DFT results

PBEsol gives a neutral vacant Y site (VY) in Y$_{3}$ScO [Pm-3m, cubic] (35-atom cell, from the pure elements) a formation energy of 2.21 eV.
r2SCAN predicts that a neutral Ni vacancy in ScRh2NiB [P4/mmm] (30-atom cell) has an average nearest-neighbor outward relaxation at the defect site of -0.351 Å and a maximum atomic displacement in the host lattice of 0.351 Å.
r²SCAN+rVV10 predicts that Ge substituting for Al in Rh2PtAl [I-4m2] (1 in 8) has a substitution energy of 1.34 eV.
r2SCAN gives a Ge-on-Al substitution ($\mathrm{Ge_{Al}}$) (next to 8 Al and 4 V) in TaVAl$_{6}$ [P4/mmm, tetragonal] (16.7% Ge) a lattice constant a of 3.788 Å, a c lattice constant of 8.396 Å, an average distance from the dopant site to its 12 nearest neighbors of 2.763 Å and a volume change per atom of 0.115 %.
optB88-vdW gives MoPt$_{2}$SiGe$_{2}$ [Pmc2$_{1}$, orthorhombic] a near-Fermi-level density of states (DOS, window half-width ≈ 0.4 eV) of 0.250 states/eV per atom.
AM05 predicts that a Cd-on-Ag substitution (CdAg) (next to 6 Ag and 6 Co) in Co$_{5}$Ag$_{2}$Cu [P3m1, trigonal] (25% Cd) has a near-Fermi-level density of states (DOS, window half-width ≈ 0.4 eV) of 0.916 states/eV per atom, a spin polarisation in the vicinity of the Fermi level of -59.83 %, a M$_{tot}$ per cell of 15.95 Bohr magnetons and a maximum spin magnetic moment on a single atom of 1.669 Bohr magnetons.
r2SCAN predicts that a Pd-on-Ir substitution (PdIr) in D019 WIr$_{3}$ [P6$_{3}$/mmc, hexagonal] (1 in 18) has a near-Fermi-level density of states (DOS, window half-width ≈ 0.4 eV) of 0.572 states/eV per atom.
r2SCAN gives a Sr-on-La substitution (SrLa) in Ca$_{3}$LaPd$_{4}$ [P4/mmm, tetragonal] (1 in 4) a near-Fermi-level density of states (DOS, window half-width ≈ 0.4 eV) of 0.326 states/eV per atom.
HSE06+D3(BJ) gives a neutral native Hf interstitial ($\mathrm{Hf_{i}}$) in Hf$_{2}$ZrS$_{4}$Se$_{2}$ [P3m1, trigonal] (36-atom cell, from the pure elements) (remark: doubtful: it includes the strain energy of another functional's geometry) a formation energy of -1.64 eV.
PBEsol+DMFT predicts that L12 Fe$_{3}$Ga has a highest long-lived on-site d-electron moment in the paramagnetic (PM) phase of 1.649 Bohr magnetons and a largest unscreened (instantaneous) d-shell local moment of 2.256 Bohr magnetons.
BEEF-vdW gives HfZrW2Ag2 [Imma] (remark: doubtful: it includes the strain energy of another functional's geometry) a ΔE$_{f}$ of 0.01 eV atom⁻¹.
r2SCAN predicts that the (110) surface of TiNbMoAl [P4mm] (6.9 Å film) has a near-Fermi-level density of states (DOS, window half-width ≈ 0.2 eV) of 0.863 states/eV per atom.
SG4 predicts that the (0001) facet of Sr$_{3}$IrN$_{3}$ [P6$_{3}$/m, hexagonal] (13.1 Å film) has a WF of 2.72 eV.
MS2 gives a neutral O vacancy (site 2 of 5) in Be2H3BO5 [P1] (33-atom cell, from the pure elements) (remark: doubtful: it includes the strain energy of another functional's geometry) a formation energy of 6.73 eV.
r2SCAN gives the (10-10) facet of CaNi$_{2}$Ga [P6$_{3}$/mmc, hexagonal] (7.1 Å film) a mean nearest-neighbor separation of 2.449 Å, a vertical distance between the film's topmost and bottommost nuclei of 5.681 Å and a smallest interatomic separation of 2.325 Å.
HSE06 predicts that the (001) surface of Sc3GeTe2 [Fddd] (12.0 Å film) has a near-Fermi-level density of states (DOS, window half-width ≈ 0.2 eV) of 0.488 states/eV per atom.
HISS predicts that a Mn-on-Cu substitution (MnCu) in TiCu$_{2}$ [Fd-3m, cubic] (1 in 16) (remark: doubtful) has a M$_{tot}$ per cell of 23.87 Bohr magnetons.
r²SCAN+SOC predicts that the (0001) facet of Nb$_{3}$C$_{2}$ [R-3c, rhombohedral] (15.0 Å film) has a specific surface energy of 3.32 J/m2.
r²SCAN+SOC gives the (010) facet of HfNb$_{11}$ [Cmmm, orthorhombic] (7.0 Å film) a near-Fermi-level density of states (DOS, window half-width ≈ 0.2 eV) of 1.298 states/eV per atom.
HSE06 predicts that a neutral vacant Cr site (VCr) in Cr$_{3}$GaHfSe$_{8}$ [R3m, rhombohedral] (26-atom cell, from the pure elements) (remark: doubtful: it includes the strain energy of another functional's geometry) has a formation energy of 4.71 eV.
PBEsol+DMFT gives Sr4MnRe3Si4 [I-42m] (remark: not the ground state) a highest long-lived on-site d-electron moment in the paramagnetic (PM) phase of 3.283 Bohr magnetons and a largest unscreened (instantaneous) d-shell local moment of 3.475 Bohr magnetons.
optB86b-vdW+SOC predicts that CuSO$_{4}$ [P2$_{1}$/m, monoclinic] (remark: not the ground state) has a magnetic moment per atom of 0.17 μB/atom.
vdW-DF-cx predicts that S substituting for Se (site 1 of 3) in Ag3PSe4 [Pmn21] (1 in 16) (remark: doubtful: it includes the strain energy of another functional's geometry) has a substitution energy of -0.43 eV.
LDA gives the (10-11) facet of HgAs$_{2}$ [P-3m1, trigonal] (11.1 Å film) a WF of 4.75 eV.
PET-OMat-S (machine-learned potential) gives V$_{3}$Cr [P4/mmm, tetragonal] an isotropic shear modulus μ (Hill approximation) of 17.78 GPa, an E$_{VRH}$ of 51.68 GPa, an elastic stiffness constant C$_{11}$ of 284.8 GPa, an elastic stiffness constant C$_{12}$ of 136.9 GPa, an elastic stiffness constant C$_{13}$ of 137.6 GPa and an elastic stiffness constant C$_{33}$ of 268.6 GPa.
PBEsol gives a neutral vacant Pt site (VPt) in Ru$_{3}$Pt$_{2}$ [I4/mmm, tetragonal] (25-atom cell) a near-Fermi-level density of states (DOS, window half-width ≈ 0.4 eV) of 1.093 states/eV per atom.
HSE06 predicts that the (010) facet of BaAs$_{3}$ [P2$_{1}$/c, monoclinic] (11.7 Å film) has a WF of 4.02 eV.
SCAN gives the (11-20) surface of Cs3Cl2Br [P-3m1] (12.4 Å film) a conduction band minimum below the vacuum level of 1.02 eV.
HISS gives the (100) facet of Li$_{2}$PtF$_{6}$ [P4$_{2}$/mnm, tetragonal] (4.6 Å film) a calculated min. direct gap of 3.197 eV.
DD-r²SCANH predicts that a Cs-on-Rb substitution (CsRb) in Rb$_{2}$Ag$_{2}$ZrSe$_{2}$Te$_{2}$ [C2, monoclinic] (1 in 8) has a calculated maximum gap around the Fermi energy of 3.098 eV and a calculated energy gap between occupied and unoccupied states of 3.098 eV.
HSEsol gives a neutral La antisite on the Ga site (LaGa) (next to 7 Ga, 1 La and 6 Zn) in LaZn$_{5}$Ga$_{7}$ [C2, monoclinic] (26-atom cell) a near-Fermi-level density of states (DOS, window half-width ≈ 0.4 eV) of 0.326 states/eV per atom.
BLYP gives the (110) facet of NbAlC [P4/nmm, tetragonal] (11.1 Å film) (remark: doubtful: it includes the strain energy of another functional's geometry) a specific surface energy of 0.70 J/m2.